DFT results

monoclinic ZrO2 (P21/c), Cl on O's site next to Nb on Zr's site, charge 0, spin 1, on the O site with 3 Zr at a mean 2.09 Å, about C1 symmetry, nucleus: Zr with 6 O at 2.04 to 2.26 Å and 1 Cl at 2.62 Å, 3.6 Å from the atom with the most spin by DD-PBE0 on HSE06 geometries (remark: hardly checked against measurements for such a metal; the isotropic part is numerically unsure by about 3 MHz; the isotropic part lacks core polarization) -> ⁹¹Zr isotropic hyperfine coupling constant -4.14 MHz
ordered Hf0.5Zr0.5O2 (Pc, no. 7), zirconium-site aluminum next to hafnium-site lanthanum, polar orthorhombic phase, Hf and Zr in alternate (001) planes, charge -1, spin 1/2, about C1 symmetry, nucleus: Zr with 7 O at 2.02 to 2.36 Å, 3.66 Å from the atom with the most spin by HSE06 hybrid DFT (remark: this charge is never the stable one; the isotropic part is numerically unsure by about 3 MHz; the isotropic part lacks core polarization) -> ⁹¹Zr isotropic hyperfine coupling constant 1.96 MHz